First-principles data

| formula | space group | system | method | ionisation energy [eV] |
|---|---|---|---|---|
| ZnSnTe3 | R3m | (11-20) surface, 4.2 Å film | DFT-PBEsol | 4.95 |